Calculated properties

Q: What does PBE give for the (010) surface plane of Ge2N2O (space group Cmc21) (11.6 Å film)?
A: The ionisation energy is 6.61 eV.

Task: estimate the LDA result for the (110) surface plane of zinc-blende AlP (7.7 Å film).
Answer: ionisation energy 5.83 eV

Task: estimate the PBE+D3(BJ) result for the (001) surface plane of Na3PS4 (space group I-43m) (17.3 Å film).
Answer: ionisation energy 5.73 eV

Task: estimate the PBE result for the (010) surface plane of Si3GeSn2 (space group Cm) (4.1 Å film, hydrogen-capped).
Answer: ionisation energy 4.98 eV

Task: estimate the rSCAN result for a sheet of Sn3SSe3Te2 (remark: doubtful).
Answer: ionisation energy 5.84 eV

Task: estimate the SCAN result for the (11-20) surface plane of HgCdSeTe (space group R3m) (9.1 Å film).
Answer: ionisation energy 5.49 eV

Task: estimate the PBEsol+D3(BJ) result for a 2D slab of MgCdCl2Br2 (space group Cm) (1 layer) (remark: doubtful).
Answer: ionisation energy 7.40 eV

Task: estimate the PBEsol result for the (11-20) surface plane of InY2AlN4 (space group P3m1) (3.6 Å film).
Answer: ionisation energy 3.78 eV

Q: What does PBE give for a sheet of Sn3Se3S2O (remark: doubtful)?
A: The ionisation energy is 6.43 eV.

Q: What does PBEsol give for the (001) surface plane of Ga2Al2SiO8 (space group C2/m) (14.9 Å film)?
A: The ionisation energy is 6.61 eV.

Task: estimate the HSE03 result for the (11-20) surface of Si3Ge2Sn (space group P3m1) (8.1 Å film, hydrogen-capped).
Answer: ionisation energy 4.87 eV

Task: estimate the PBEsol+D3(BJ) result for the (110) surface of Ge (space group Ia-3) (4.9 Å film, hydrogen-capped).
Answer: ionisation energy 4.79 eV

Q: What does RPBE give for the (11-20) surface of CuGaPCl (space group R3m) (3.9 Å film)?
A: The ionisation energy is 5.54 eV.

Q: What does PBEsol give for the (11-20) surface plane of CdHgTe2 (space group P3m1) (4.6 Å film)?
A: The ionisation energy is 5.37 eV.

Task: estimate the PBE result for the (100) surface plane of CaMgH4 (space group P21/m) (17.3 Å film).
Answer: ionisation energy 5.84 eV

Task: estimate the PBE+D3 result for a 2D slab of InGaS2 (space group P63mc) (3 layers) (remark: doubtful).
Answer: ionisation energy 6.29 eV

Task: estimate the PBEsol result for the (11-20) surface plane of Pb2SSe (space group P3m1) (5.0 Å film).
Answer: ionisation energy 4.52 eV

Task: estimate the RPBE result for a film with its surfaces parallel to the (111) planes of SrH2 (about 10 Å thick, with Br for the outermost H).
Answer: ionisation energy 6.65 eV

Q: What does LDA give for a 2D slab of CrOBr (space group Pmmn) (2 layers)?
A: The ionisation energy is 5.29 eV.

Task: estimate the rev-vdW-DF2 result for a 2D slab of GeBi2Te4 (space group R3m) (1 layer) (remark: doubtful).
Answer: ionisation energy 5.42 eV

Q: What does LDA give for a sheet of WMoO6 (space group Pm) (1 layer) (remark: doubtful)?
A: The ionisation energy is 9.05 eV.

Task: estimate the PBE result for the (010) surface plane of CdZn2SSe2 (space group Cm) (4.1 Å film).
Answer: ionisation energy 5.89 eV

Task: estimate the HSE06@PBE result for a 2D slab of InGaSeTe (space group P3m1) (1 layer) (remark: doubtful).
Answer: ionisation energy 5.80 eV

Task: estimate the HSE06@PBE result for the (001) surface of ZrGeO4 (space group I41/a) (10.5 Å film).
Answer: ionisation energy 8.84 eV